Simulation summary

When MgMn₄O₈ (space group Pc) is calculated with r²SCAN+U, the elastic constant (C11) is 219 GPa, the elastic constant (C12) is 73.7 GPa, the elastic constant (C13) is 111 GPa, the elastic constant (C22) is 220 GPa, the elastic constant (C23) is 109 GPa and the elastic constant (C33) is 184 GPa.
When Rb₂CaThSe₄ (space group P2/m) is calculated with r²SCAN+rVV10, the elastic constant (C46) is 8.3 GPa.
When BaSr₄Ca (space group P4/mmm) is calculated with DFT-r2SCAN, the elastic constant (C11) is 14.7 GPa, the elastic constant (C12) is 12.7 GPa, the elastic constant (C13) is 9.0 GPa, the elastic constant (C33) is 16.5 GPa, the elastic constant (C44) is 12.4 GPa and the elastic constant (C66) is 14.8 GPa.
When Sr₁₆V₁₂O₃₉ (space group P1) is calculated with r²SCAN+U, the elastic constant (C24) is 1.7 GPa, the elastic constant (C25) is 0.0 GPa, the elastic constant (C26) is 0.1 GPa, the elastic constant (C34) is 0.1 GPa, the elastic constant (C35) is 0.0 GPa and the elastic constant (C36) is 0.1 GPa.
We ran DFT-r2SCAN on KSn₂ (space group P6₃/mmc) and found that its elastic constant (C11) is 51.4 GPa, its elastic constant (C12) is 19.1 GPa, its elastic constant (C13) is 19.5 GPa, its elastic constant (C33) is 52.2 GPa and its elastic constant (C44) is 16.7 GPa.
When Sr₂YSbO₆ (space group Fm-3m) is calculated with DFT-r2SCAN, the elastic constant (C11) is 306 GPa, the elastic constant (C12) is 68.0 GPa and the elastic constant (C44) is 52.4 GPa.
We ran DFT-r2SCAN on Mg₄TiN₄ (space group P-1) and found that its elastic constant (C45) is 12.5 GPa, its elastic constant (C46) is -2.8 GPa and its elastic constant (C56) is 0.3 GPa.
When Pr₂Co₂Al (space group C2/c) is calculated with DFT-r2SCAN, the elastic constant (C46) is -3.7 GPa.
When Ta₂Co₂InSb (space group I-42d) is calculated with DFT-r2SCAN, the elastic constant (C11) is 331 GPa, the elastic constant (C12) is 101 GPa, the elastic constant (C13) is 101 GPa, the elastic constant (C33) is 329 GPa, the elastic constant (C44) is 80.0 GPa and the elastic constant (C66) is 80.4 GPa.
We ran DFT-r2SCAN on Li₂TeS₃ (space group P2₁/c) and found that its elastic constant (C44) is 19.0 GPa, its elastic constant (C55) is 18.2 GPa, its elastic constant (C66) is 19.5 GPa, its elastic constant (C15) is 0.8 GPa, its elastic constant (C25) is 0.9 GPa and its elastic constant (C35) is 3.7 GPa.
When Nb3AlC (space group Cmcm) is calculated with DFT-r2SCAN, the elastic constant (C11) is 305 GPa, the elastic constant (C12) is 173 GPa, the elastic constant (C13) is 142 GPa, the elastic constant (C22) is 275 GPa, the elastic constant (C23) is 106 GPa and the elastic constant (C33) is 374 GPa.
We ran DFT-r2SCAN on Hf₃PdZn₂ (space group P4mm) and found that its elastic constant (C11) is 182 GPa, its elastic constant (C12) is 102 GPa, its elastic constant (C13) is 111 GPa, its elastic constant (C33) is 171 GPa, its elastic constant (C44) is 85.1 GPa and its elastic constant (C66) is 86.0 GPa.
When MnCu₂Zn (space group Fm-3m) is calculated with DFT-r2SCAN, the elastic constant (C11) is 136 GPa, the elastic constant (C12) is 118 GPa and the elastic constant (C44) is 97.3 GPa.
When CaSnI₄ (space group C2/m) is calculated with r²SCAN+rVV10, the elastic constant (C46) is -0.5 GPa.
When BaCuSbSe3 (space group P21/m) is calculated with r²SCAN+rVV10, the elastic constant (C44) is 22.4 GPa, the elastic constant (C55) is 20.8 GPa, the elastic constant (C66) is 41.6 GPa, the elastic constant (C15) is -3.9 GPa, the elastic constant (C25) is -2.5 GPa and the elastic constant (C35) is 0.5 GPa.
When Hf₂NbTe₂ (space group I4/mmm) is calculated with r²SCAN+rVV10, the elastic constant (C11) is 177 GPa, the elastic constant (C12) is 85.1 GPa, the elastic constant (C13) is 15.6 GPa, the elastic constant (C33) is 56.5 GPa, the elastic constant (C44) is 21.6 GPa and the elastic constant (C66) is 82.8 GPa.
We ran DFT-r2SCAN on YC₂ (space group C2/m) and found that its elastic constant (C11) is 221 GPa, its elastic constant (C12) is 64.0 GPa, its elastic constant (C13) is 53.6 GPa, its elastic constant (C22) is 255 GPa, its elastic constant (C23) is 22.1 GPa and its elastic constant (C33) is 335 GPa.
We ran DFT-r2SCAN on Sc₆P₂TeSe₃ (space group C2/m) and found that its elastic constant (C11) is 168 GPa, its elastic constant (C12) is 37.9 GPa, its elastic constant (C13) is 41.4 GPa, its elastic constant (C22) is 155 GPa, its elastic constant (C23) is 61.9 GPa and its elastic constant (C33) is 146 GPa.
We ran DFT-r2SCAN on Ag₄Zn₂Sn (space group I4/mmm) and found that its elastic constant (C11) is 100 GPa, its elastic constant (C12) is 90.4 GPa, its elastic constant (C13) is 64.8 GPa, its elastic constant (C33) is 141 GPa, its elastic constant (C44) is 9.0 GPa and its elastic constant (C66) is 15.4 GPa.
We ran DFT-r2SCAN on Y₂Ni (space group C2/m) and found that its elastic constant (C11) is 69.9 GPa, its elastic constant (C12) is 41.8 GPa, its elastic constant (C13) is 24.7 GPa, its elastic constant (C22) is 93.8 GPa, its elastic constant (C23) is 49.5 GPa and its elastic constant (C33) is 90.3 GPa.
We ran DFT-r2SCAN on CuTeF₆ (space group C2/c) and found that its elastic constant (C11) is 48.2 GPa, its elastic constant (C12) is 12.4 GPa, its elastic constant (C13) is 32.3 GPa, its elastic constant (C22) is 41.9 GPa, its elastic constant (C23) is 23.5 GPa and its elastic constant (C33) is 81.5 GPa.
We ran DFT-r2SCAN on Ca₅Ge₄ (space group C2/m) and found that its elastic constant (C44) is 42.8 GPa, its elastic constant (C55) is 39.1 GPa, its elastic constant (C66) is 39.2 GPa, its elastic constant (C15) is -6.5 GPa, its elastic constant (C25) is 5.4 GPa and its elastic constant (C35) is -19.1 GPa.
We ran r²SCAN+U on MgFeGaO₄ (space group Imma) and found that its elastic constant (C44) is 110 GPa, its elastic constant (C55) is 108 GPa and its elastic constant (C66) is 48.2 GPa.
We ran DFT-r2SCAN on Ti₂S₃ (space group C2/m) and found that its elastic constant (C46) is 13.8 GPa.
When Ag₅Al₄ (space group P-1) is calculated with DFT-r2SCAN, the elastic constant (C44) is 50.9 GPa, the elastic constant (C55) is 45.4 GPa, the elastic constant (C66) is 40.3 GPa, the elastic constant (C14) is -0.3 GPa, the elastic constant (C15) is 6.8 GPa and the elastic constant (C16) is 1.7 GPa.
When ZrTi₂N₃ (space group Immm) is calculated with DFT-r2SCAN, the elastic constant (C44) is 144 GPa, the elastic constant (C55) is 212 GPa and the elastic constant (C66) is 153 GPa.
We ran DFT-r2SCAN on Y₂Rh₂In (space group C2/c) and found that its elastic constant (C11) is 150 GPa, its elastic constant (C12) is 78.3 GPa, its elastic constant (C13) is 77.0 GPa, its elastic constant (C22) is 142 GPa, its elastic constant (C23) is 86.0 GPa and its elastic constant (C33) is 147 GPa.
When Ba₂Ru₃B₅ (space group C2) is calculated with DFT-r2SCAN, the elastic constant (C11) is 239 GPa, the elastic constant (C12) is 65.9 GPa, the elastic constant (C13) is 78.3 GPa, the elastic constant (C22) is 285 GPa, the elastic constant (C23) is 112 GPa and the elastic constant (C33) is 272 GPa.
When U₂(C₂O₄)F₆·2H₂O (space group C2/c) is calculated with r²SCAN+U, the elastic constant (C11) is 120 GPa, the elastic constant (C12) is 42.4 GPa, the elastic constant (C13) is 38.3 GPa, the elastic constant (C22) is 63.7 GPa, the elastic constant (C23) is 47.7 GPa and the elastic constant (C33) is 140 GPa.
We ran DFT-r2SCAN on W3Al8 (space group C2/m) and found that its elastic constant (C44) is 139 GPa, its elastic constant (C55) is 124 GPa, its elastic constant (C66) is 142 GPa, its elastic constant (C15) is 4.3 GPa, its elastic constant (C25) is -15.7 GPa and its elastic constant (C35) is -10.5 GPa.
When NiAs-type CrSe (space group P6₃/mmc) is calculated with DFT-r2SCAN, the elastic constant (C11) is 111 GPa, the elastic constant (C12) is 80.8 GPa, the elastic constant (C13) is 57.9 GPa, the elastic constant (C33) is 148 GPa and the elastic constant (C44) is 23.8 GPa.
When Sc6GaAl (space group P4/mmm) is calculated with DFT-r2SCAN, the elastic constant (C11) is 114 GPa, the elastic constant (C12) is 41.4 GPa, the elastic constant (C13) is 40.9 GPa, the elastic constant (C33) is 115 GPa, the elastic constant (C44) is 51.4 GPa and the elastic constant (C66) is 51.8 GPa.